Calculated properties

Task: estimate the r²SCAN result for RbHg$_3$ (P6$_3$/mmc, hexagonal).
Answer: enthalpy of formation -0.2 eV atom⁻¹